First-principles data

HSE06 hybrid DFT predicts that Ag2CdSiTe4 (space group Fmm2, no. 42) has a volume of 31.7 Å³/atom. AM05 gives WPt9In2 (space group P4/mmm) a density of states within about 0.4 eV of the Fermi level of 0.539 states/eV per atom. HISS predicts that a neutral Nb vacancy in KSrNb2O6F (space group Immm) (44-atom cell) has a computed widest gap near the Fermi level of 3.130 eV, a computed gap between filled and empty levels of 3.130 eV, a net spin moment of the cell of 1 μB and a largest spin moment on one atom of 0.314 μB. r2SCAN meta-GGA gives the (1 0 0) facet of ordered In0.2Al0.8P0.2Sb0.8 (space group I-4, no. 82) (4.8 Å thin film) a mean distance to the nearest neighbour of 2.635 Å, a distance between the film's outermost nuclei of 3.844 Å and a shortest distance between two atoms of 2.417 Å. DFT (PBEsol) predicts that antimony incorporated on the silicon sublattice in SrRh2SiGe (space group Cmme, no. 67) (on 1 of 6 sublattice sites) has a substitution energy of 0.74 eV. r2SCAN meta-GGA gives platinum incorporated on the nickel sublattice in Ni3In2Se2 shandite (on 1 of 12 sublattice sites) a lattice constant a of 5.453 Å, a lattice constant c of 14.18 Å, a mean distance from the doped site to its 2 nearest neighbours of 2.426 Å and a change in volume per atom of 1.539 %. vdW-DF-cx gives the (11-20) facet of Cd3S2Te (space group P3m1, no. 156) (6.4 Å thin film) an electron affinity of 3.90 eV. HSE06 hybrid DFT gives a neutral vacancy on the sulfur sublattice (site 1 of 3) in NbW3S6Se2 (space group P-6m2, no. 187) (36-atom host supercell) a density of states within about 0.4 eV of the Fermi level of 0.176 states/eV per atom. r2SCAN+SOC predicts that the (0 0 1) facet of Zr4CuSe4S4 (space group F-43m, no. 216) (5.2 Å thin film) has a work function of 4.09 eV. DFT (PBEsol) gives Cd substituting for Mg in MgY2N (space group P63/mmc) (1 in 8) a substitution energy of -0.35 eV. rev-vdW-DF2 gives a neutral rhodium antisite on the palladium site (site 1 of 3) in Ca4RhPd3 (space group P4/mmm, no. 123) (32-atom host supercell) a density of states within about 0.4 eV of the Fermi level of 0.413 states/eV per atom. SevenNet-l3i5 (machine-learned potential) predicts that a neutral H vacancy in Li2SrAsH (space group Cmcm) (40-atom cell, from the pure elements) has a defect formation energy of 0.64 eV. AM05 gives Ru substituting for W in WAs2 (space group C2/m) (1 in 12) a density of states within about 0.4 eV of the Fermi level of 0.393 states/eV per atom. DFT-LDA predicts that HfZr5Ru4 (space group P4/mmm) (remark: doubtful: it includes the strain energy of another functional's geometry) has an energy of formation of -0.48 eV/atom. SevenNet-0 (machine-learned potential) gives platinum incorporated on the copper sublattice (9-fold site) in Zr3Cu4Ge2 (space group P31m, no. 157) (on 1 of 12 sublattice sites) a substitution energy of -1.20 eV. HSE06 hybrid DFT gives the (0 1 0) facet of Ba2BiNbO6 (space group C2/m, no. 12) (6.0 Å thin film) an electron affinity of 1.97 eV. HSE06 hybrid DFT predicts that TaNb2WC4 (space group R3m, no. 160) has a computed band gap of 0.00 eV. GFN1-xTB (tight binding) gives ordered Al0.625Ga0.375P0.5As0.5 (space group Cm, no. 8) a bulk modulus of 49 GPa. BEEF-vdW gives a neutral vacancy on the fluorine sublattice (site 3 of 3) in AgSnF6 (space group P-1, no. 2) (pure-element reservoirs, 32-atom supercell) (remark: doubtful: it includes the strain energy of another functional's geometry) a defect formation energy of 1.56 eV. DFT (PBEsol) gives silver incorporated on the zinc sublattice in ScHfZnIn (space group P4mm, no. 99) (on 1 of 8 sublattice sites) a density of states within about 0.4 eV of the Fermi level of 0.770 states/eV per atom. MS-PBEl predicts that ordered Ba0.5Sr0.5CuO2 (space group P-1, no. 2) (remark: doubtful: it includes the strain energy of another functional's geometry) has an energy of formation of -1.63 eV/atom. EAM (force field) gives the (1 1 0) facet of Fe5CoPt4 (space group Pmmm, no. 47) (4.3 Å thin film) a surface energy of 2.31 J/m2. DFT (PBEsol) gives FeCo4Ga5 (space group P4/mmm) a density of states within about 0.2 eV of the Fermi level of 0.580 states/eV per atom, a spin polarisation near the Fermi level of -12.28 %, a shear modulus (Hill average) of 93.61 GPa, a Young's modulus (Hill average) of 243.2 GPa, an elastic constant C11 of 278.3 GPa and an elastic constant C12 of 169.3 GPa. HSE06 hybrid DFT gives a neutral vacancy on the strontium sublattice (next to 4 Br and 2 Sb) in Sr4SbBr5 (space group C2/m, no. 12) (30-atom host supercell) a computed widest gap near the Fermi level of 1.412 eV and a computed gap between filled and empty levels of 1.412 eV. r2SCAN+SOC gives the (10-10) facet of Hf2AlB6 (space group P6/mmm, no. 191) (9.2 Å thin film) a work function of 4.27 eV. HSE06 hybrid DFT gives V substituting for Si (site 2 of 3) in open-framework Si (Si24) (space group Cmcm) (1 in 36) a computed widest gap near the Fermi level of 0.762 eV, a computed gap between filled and empty levels of 0.762 eV, a net spin moment of the cell of 1.001 μB and a largest spin moment on one atom of 1.602 μB. As measured, undoped Si (Si24, Cmcm) has a band gap of 1.35 eV (quasi-direct). PET-OMat-S (machine-learned potential) predicts that Sc5RhAu4 (space group P4/mmm, no. 123) (remark: without LO-TO splitting) has a top optical phonon of 272 cm-1. r2SCAN meta-GGA gives a neutral Te-on-Y antisite (5-fold site) in Y8CTe3S3 (space group R-3m) (30-atom cell) a mean outward shift of the defect site's first shell of neighbours of 0.267 Å and a largest shift of a host atom of 0.525 Å. HSE06 hybrid DFT gives hafnium incorporated on the calcium sublattice in SrCa2Pt9 (space group C2/m, no. 12) (on 1 of 6 sublattice sites) a substitution energy of 0.47 eV. DFT (PBEsol) gives Ag5Al3 (space group R3m, no. 160) (remark: doubtful) a density of states within about 0.4 eV of the Fermi level of 0.281 states/eV per atom. DFT (PBEsol) predicts that rock-salt KCl (space group Fm-3m, no. 225) has a computed widest gap near the Fermi level of 5.106 eV and a computed gap between filled and empty levels of 5.106 eV. As measured, it has a band gap of 8.69 eV (ambient conditions). optB88-vdW predicts that YScRuAg (space group P4mm, no. 99) (remark: doubtful) has a mean Fermi velocity of 4.252 10⁵ m/s.